Compound & Case & Method & Remark & Result \\
\hline
ZrHCp2Cl adsorbed on Al-terminated D023-ZrAl3(110) & - & optB88-vdW//rev-vdW-DF2 & the same calculation in rev-vdW-DF2 missed its lab check; some starts fell apart, so it may be short-lived & formation energy (against Zr(s), CH4(g), HCl(g) and H2(g)) 6.10 eV \\
H_i in the interfacial region of GeO$_2$ on Ge(111) & 1.5 Å into the amorphous GeO2 from interface 1, bonded to 1 O at charge +1, bonded to 1 O at charge -1, Fermi level at the VBM of Ge, against H2 molecules & HSE06 & one site in one model; not checked against measurements & formation energy (charge +1) -0.25 eV \\
CCHCHCHC adsorbed on Al/Cu-terminated θ-CuAl2(101) & - & RPBE//rev-vdW-DF2 & the same calculation in rev-vdW-DF2 missed its lab check & formation energy (against CH4(g) and H2(g)) 8.70 eV \\
CH2C adsorbed on Ir(100) & - & rev-vdW-DF2 & this method missed its lab check & formation energy (against CH4(g) and H2(g)) 1.34 eV \\
SiH$_3$ adsorbed on Rh(111) with an F precoverage of 11.9 nm⁻² & simulation cell of 1.01 nm² in the surface plane & r2SCAN+rVV10//rev-vdW-DF2 & the same calculation in rev-vdW-DF2 missed its lab check on clean surfaces; an adsorbed state may be short-lived; the slab's lower magnetic state isn't used & formation energy (against SiH4(g) and H2(g)) -0.47 eV \\
interstitial O near the a-HfO$_2$/a-Al$_2$O$_3$ interface & 0.9 Å from interface 2 on the amorphous Al$_2$O$_3$ side, bonded to 2 O when charged +2 and to 2 Al + 2 Hf when charged -2, E$_F$ at the valence-band top of amorphous HfO$_2$, relative to molecular O$_2$ & r²SCAN & one site in one model; its depth differs with its charge; not checked against measurements & formation energy (charge +2) 1.03 eV; formation energy (charge +1) 1.19 eV \\
fluorine incorporated in place of oxygen in an amorphous Ga-Zn-O network (Ga-to-Zn ratio of 2 to 1) & O site, pre-defect bonds to Ga of 1.89/1.93/1.96 Å, E$_F$ = E$_C$, vs. ½F$_2$ and ½O$_2$ & DD-PBE0 & a learned potential made the glass; not checked against measurements; one site in one model; includes a lasting rearrangement of the glass & formation energy (charge +1) -0.01 eV \\
atomic H on Al-terminated RuAl(100) with 16.7 H per nm² preadsorbed & simulation cell of 1.07 nm² in the surface plane & RPBE//rev-vdW-DF2 & the same calculation in rev-vdW-DF2 missed its lab check on clean surfaces; the layer rearranges into a higher form than its reference, and a lower one may exist & formation energy (against H2(g)) -0.15 eV; change in adsorption energy from the clean surface (positive if weaker) 0.02 eV \\
vacant O site near the interface between SiO$_2$ and relaxed Si$_{0.25}$Ge$_{0.75}$(001) & 4.4 Å from interface 2 on the amorphous SiO$_2$ side, site bound to 2 Si, Fermi energy at the Si$_{0.25}$Ge$_{0.75}$ valence band edge, chemical potential from molecular O$_2$ & r²SCAN & one site in one model; not checked against measurements & formation energy (charge 0) 5.41 eV \\
Al(EtCp)(CH3) adsorbed on Al-terminated Ni2Al3(10-11) & - & rev-vdW-DF2 & this method missed its lab check; an adsorbate's ring lies on the surface, and has nearly left its metal & formation energy (against Al(s), CH4(g) and H2(g)) 6.19 eV \\
MoBr2 adsorbed on Si-terminated Mo3Si(110) precovered with 17.7 Si per nm² & 1.35 nm² cell & optB88-vdW//rev-vdW-DF2 & the same calculation in rev-vdW-DF2 missed its lab check on clean surfaces; the surface itself rearranges; the search may have missed a lower arrangement of the layer & formation energy (against Mo(s), HBr(g) and H2(g)) -2.52 eV; change in adsorption energy from the clean surface (positive if weaker) 0.06 eV \\
Cu(cod) adsorbed on Al/Cu-terminated η2-CuAl(001) (axes b < c < a) & cod: 1,5-cyclooctadiene & optB88-vdW//rev-vdW-DF2 & the same calculation in rev-vdW-DF2 missed its lab check & formation energy (against Cu(s), CH4(g) and H2(g)) 7.17 eV \\
vacant O site near the boundary between Al$_2$SiO$_5$ and GaN(0001) & 3.7 Å into the amorphous Al2SiO5 from interface 2, the N face, (000-1), of GaN against Al2SiO5, at a site bonded to 1 Al + 1 Si, Fermi level at the VBM of GaN, against O2 molecules & HISS & one site in one model; includes a wider rearrangement of the stack; not converged with the cell's size; not checked against measurements & formation energy (charge 0) 5.35 eV \\
interstitial O in amorphous InGaZnO4 of low density (4.75 g/cm³) & at a site where it rests at charge 0 as a peroxide ion, with O bonded to Zn at 1.96 Å, Ga at 2.13 Å, and O bonded to Zn at 2.02 Å, In at 2.16 Å, Fermi level at the conduction band minimum, against ½O2 & HSE06 (relaxed in HSE06) & a learned potential made the glass; not checked against measurements, and a related check on crystals missed; one site in one model; a lower form exists & formation energy (charge 0) 0.87 eV \\
CH$_3$CHI on CO/Mo(110) at a precoverage of 10.7 CO/nm² & simulation cell of 1.12 nm² in the surface plane & optB88-vdW//rev-vdW-DF2 & the same calculation in rev-vdW-DF2 missed its lab check on clean surfaces; the layer rearranges into a higher form than its reference, and a lower one may exist; an adsorbed state may be short-lived & formation energy (against CH4(g), HI(g) and H2(g)) 2.26 eV \\
V_Ga near the SiO$_2$/GaN interface on the polar faces of GaN & 6.0 Å into GaN from interface 1, Ga-face (0001) GaN against SiO$_2$, site bonded to 4 N, E$_F$ at the GaN VBM, μ_Ga from α-Ga & HISS & one site in one model; the defect moves or rebonds away from this site; not converged with the cell's size; an unsure charge correction; a hybrid's energy for a metal is a doubtful reference; not checked against measurements & formation energy (charge +4) 3.48 eV; formation energy (charge +3) 4.10 eV \\
H at an O vacancy site in amorphous In Sn oxide with In and Sn in the atomic ratio 5:1 & average over sites, Fermi energy at the conduction band bottom, with respect to ½O$_2$ and ½H$_2$ & DD-PBE0 & a learned potential made the glass; not checked against measurements; some of its traps are shallow in r2SCAN, and may ionise in a larger cell; at some sites another trap is over 1 eV lower & formation energy (charge -1) 4.80 eV \\
atomic hydrogen adsorbed on the Si-terminated (10$\bar{1}$2) surface of TaSi$_2$ with 7.9 preadsorbed nitrogen atoms per nm² & simulation cell of 1.53 nm² in the surface plane & r2SCAN+rVV10//rev-vdW-DF2 & the same calculation in rev-vdW-DF2 missed its lab check on clean surfaces; the surface itself rearranges; the search may have missed a lower arrangement of the layer; may include a further rebuilding of the surface & formation energy (against H2(g)) -1.32 eV; change in adsorption energy from the clean surface (positive if weaker) -0.86 eV \\
O interstitial in amorphous In-Zn-O (In:Zn = 1:3) & site hosting a peroxide (O–O) dimer at q = 0, O neighbours Zn at 1.98, 2.00 Å, partner O neighbours Zn at 1.99 Å and In at 2.14 Å, n-type limit with E$_F$ at the CBM, O chemical potential from ½O$_2$ & r²SCAN & a learned potential made the glass; not checked against measurements, and a related check on crystals missed; one site in one model & formation energy (charge 0) 0.67 eV \\
vacant Ga site near the interface of pseudomorphic Al$_{0.5}$Ga$_{0.5}$N on GaN(0001) & 1.0 Å into the Al0.5Ga0.5N from interface 2, the N face, (000-1), of GaN against Al0.5Ga0.5N, at a site bonded to 4 N, Fermi level at the VBM of GaN, against α-Ga & HISS & one site in one model; a broken-symmetry spin state; a hybrid's energy for a metal is a doubtful reference; not checked against measurements & formation energy (charge +1) 6.80 eV \\
interstitial H near the interface of amorphous Al2O3 on SnO(001) & 0.0 Å into the SnO from interface 1, bonded to 1 O at charge +1, bonded to 1 Sn at charge -1, Fermi level at the VBM of SnO, against H2 molecules & HSE06+D3(BJ) & one site in one model; its depth differs with its charge; not checked against measurements & formation energy (charge +1) -1.35 eV \\
Si on C's site near the interface of nitrided SiO2 on 4H-SiC(11-20) & 3.8 Å into the 4H-SiC from interface 2, at a site bonded to 4 Si, Fermi level at the VBM of 4H-SiC, against Si and graphite & HISS & one site in one model; not checked against measurements & formation energy (charge +2) 3.60 eV; formation energy (charge +1) 3.75 eV; formation energy (charge 0) 4.40 eV \\
SiH$_2$I on amidinate-precovered (1.3 iPr-amd nm⁻²) Si-terminated CoSi$_2$(111) & 1.49 nm² cell, iPr-amd: N,N'-diisopropylacetamidinate & RPBE//rev-vdW-DF2 & the same calculation in rev-vdW-DF2 missed its lab check on clean surfaces & formation energy (against SiH4(g), HI(g) and H2(g)) -0.30 eV \\
O interstitial near the interfaces of a HfO$_2$/SiO$_2$/Si(110) gate stack & 0.4 Å into the Si from interface 1, the upper (110) face of Si against SiO2, bonded to 2 Si at charge 0, bonded to 2 Si at charge -2, Fermi level at the VBM of Si, against O2 molecules & HSE06 & one site in one model; its depth differs with its charge; not checked against measurements & formation energy (charge -2) 0.15 eV \\